Simulation summary

DFT-r2SCAN predicts that Cu$_{5}$ZnGaAl$_{2}$ intermetallic (Cmc2$_{1}$) has a per-atom electron population of the occupied Ga(4p) states of 2.7, a barycentre of the filled part of the Ga 4p band referenced to the Fermi energy of -3.85 eV, a per-atom electron population of the occupied Al(3p) states of 2.6 and a barycentre of the filled part of the Al 3p band referenced to the Fermi energy of -4.05 eV.